Computed values

Formula & System & Theory & Remark & Thermochemical threshold energy at 0 K [eV] \\
\hline
gas-phase dissociative electron attachment e⁻ + Hdmpd → CH3C(CH)CH3⁻ + CH3CCH2 & parent molecule: 2,4-dimethyl-1,3-pentadiene & CCSD(T)//ωB97X-D3(BJ) & not checked against measurements & 3.98 \\
gas-phase dissociative electron attachment e⁻ + BMe2(SiCl3) → BMe(SiCl3)⁻ + CH3 & - & PBE0-D3(BJ)//ωB97X-D3(BJ) & not checked against measurements & 2.60 \\
the gas-phase ion-pair formation e⁻ + RhCp(CO)(OH2) → RhCp(CO)⁻ + H2O⁺ + e⁻ & - & PBE0-D3(BJ)//ωB97X-D3(BJ) & not checked against measurements & 11.63 \\
TaO(NH$_{2}$)⁻ formation through loss of neutral NH$_{2}$ in DEA to gaseous TaO(NH$_{2}$)$_{2}$ & - & ωB97M-V//ωB97X-D3(BJ) & not checked against measurements & 3.61 \\
gas-phase dissociative ionization e⁻ + SiMe(OMe) → Si(OMe)⁺ + CH3 + 2 e⁻ & - & B2GP-PLYP-D3(BJ)//ωB97X-D3(BJ) & not checked against measurements & 9.21 \\
the gas-phase dissociative ionization e⁻ + WOCl4(NCMe) → WOCl4⁺ + MeCN + 2 e⁻ & NCMe: acetonitrile & ωB97M-V//ωB97X-D3(BJ) & not checked against measurements & 11.09 \\
F-atom loss on electron ionization of gaseous PtF$_{5}$ (products: PtF$_{4}$⁺ + F + 2 e⁻) & - & B2GP-PLYP-D3(BJ)//ωB97X-D3(BJ) & not checked against measurements & 13.72 \\
the gas-phase dissociative ionization e⁻ + XeF4 → XeF3 + F⁺ + 2 e⁻ & - & r2SCAN-D4//ωB97X-D3(BJ) & not checked against measurements & 19.93 \\
dissociative electron attachment to gas-phase SiClBr$_{2}$I yielding Br⁻ and SiClBrI & - & ωB97M-V//ωB97X-D3(BJ) & not checked against measurements & 0.51 \\
the gas-phase dissociative ionization e⁻ + SiH(OMe) → SiH⁺ + OCH3 + 2 e⁻ & - & B2GP-PLYP-D3(BJ)//ωB97X-D3(BJ) & not checked against measurements & 12.50 \\
electron-impact ion-pair formation from gas-phase CoF(CO)$_{2}$ producing CoF(CO)⁻ and CO⁺ & - & B2GP-PLYP-D3(BJ)//ωB97X-D3(BJ) & not checked against measurements; spin-contaminated & 13.77 \\
gas-phase dissociative electron attachment e⁻ + Sn(nBu)Cl2 → Sn(nBu)Cl + Cl⁻ & - & ωB97M-V//ωB97X-D3(BJ) & not checked against measurements & -1.03 \\
gas-phase dissociative electron attachment e⁻ + PH(tBu) → PH + tBu⁻ & - & r2SCAN-D4//ωB97X-D3(BJ) & not checked against measurements & 2.58 \\
gas-phase dissociative electron attachment e⁻ + Ir(allyl) → Ir⁻ + allyl & - & CCSD(T)//ωB97X-D3(BJ) & not checked against measurements; some of this molecule's thresholds have a large triples correction; includes a large, rough spin-orbit shift & 1.62 \\
gas-phase reaction e + RhF(CO)$_{3}$ → Rh(CO)$_{3}$ + F⁺ + 2e & - & B2GP-PLYP-D3(BJ)//ωB97X-D3(BJ) & not checked against measurements & 21.56 \\
gas-phase dissociative electron attachment e⁻ + AlMe2(OEt) → AlMe2 + OEt⁻ & - & r2SCAN-D4//ωB97X-D3(BJ) & not checked against measurements & 3.19 \\
gas-phase dissociative electron attachment e⁻ + HfCl3(OEt) → HfCl3⁻ + OEt & - & PBE0-D3(BJ)//ωB97X-D3(BJ) & not checked against measurements; a structure keeps a stray imaginary mode & 3.98 \\
the gas-phase dissociative ionization e⁻ + Rh(CO)(PF3) → Rh(CO) + PF3⁺ + 2 e⁻ & - & ωB97M-V//ωB97X-D3(BJ) & not checked against measurements & 12.73 \\
the gas-phase ion-pair formation e⁻ + BEtCl2 → BEtCl⁺ + Cl⁻ + e⁻ & - & PBE0-D3(BJ)//ωB97X-D3(BJ) & not checked against measurements & 8.28 \\
the gas-phase dissociative ionization e⁻ + ScHCl2 → ScCl2⁺ + H + 2 e⁻ & - & ωB97M-V//ωB97X-D3(BJ) & not checked against measurements & 10.14 \\
electron-impact ion-pair formation from gas-phase PtOBr giving PtO⁺ and Br⁻ & - & r2SCAN-D4//ωB97X-D3(BJ) & not checked against measurements; a ground state's spin is unsure & 9.78 \\
gas-phase electron-impact dissociative ionization ZrF + e⁻ → Zr⁺ + F + 2e⁻ & - & r2SCAN-D4//ωB97X-D3(BJ) & not checked against measurements; a ground state's spin is unsure; an atom's spin-orbit lowering may be too small & 12.85 \\
electron-impact ion-pair formation from gas-phase SnF$_{4}$(NH$_{3}$) producing SnF$_{4}$⁻ and NH$_{3}$⁺ & - & ωB97M-V//ωB97X-D3(BJ) & not checked against measurements & 8.82 \\
gas-phase dissociative ionization e⁻ + HfCp(OH)2 → Hf(OH)2⁺ + Cp + 2 e⁻ & - & B2GP-PLYP-D3(BJ)//ωB97X-D3(BJ) & not checked against measurements & 10.87 \\
FeF(CO)⁻ formation through loss of neutral CO in DEA to gaseous FeF(CO)$_{2}$ & - & ωB97M-V//ωB97X-D3(BJ) & not checked against measurements; a ground state's spin is unsure; spin-contaminated & -0.52 \\
NH$_{2}$⁻ formation from gaseous La(NH$_{2}$)$_{2}$ by electron-induced ion-pair dissociation, leaving La(NH$_{2}$)⁺ & - & r2SCAN-D4//ωB97X-D3(BJ) & not checked against measurements & 8.38 \\
NH$_{2}$⁻ formation from gaseous TiCl(NH$_{2}$)$_{2}$ by electron-induced ion-pair dissociation, leaving TiCl(NH$_{2}$)⁺ & - & ωB97M-V//ωB97X-D3(BJ) & not checked against measurements & 10.48 \\
S⁻ formation from gas-phase CS by electron attachment with loss of atomic C & - & CCSD(T)//ωB97X-D3(BJ) & not checked against measurements & 5.22 \\
the gas-phase dissociative electron attachment e⁻ + AsMe2(SMe) → AsMe(SMe)⁻ + CH3 & - & PBE0-D3(BJ)//ωB97X-D3(BJ) & not checked against measurements & 1.45 \\
the gas-phase dissociative ionization e⁻ + HCOCl → CHCl⁺ + O + 2 e⁻ & - & B2GP-PLYP-D3(BJ)//ωB97X-D3(BJ) & not checked against measurements & 16.76 \\
the gas-phase dissociative ionization e⁻ + Sr(O2CH) → Sr + O2CH⁺ (rearranged) + 2 e⁻ & - & B2GP-PLYP-D3(BJ)//ωB97X-D3(BJ) & not checked against measurements & 12.21 \\
the gas-phase dissociative ionization e⁻ + TaF4(NHMe) → TaF3(NHMe)⁺ + F + 2 e⁻ & - & r2SCAN-D4//ωB97X-D3(BJ) & not checked against measurements & 12.74 \\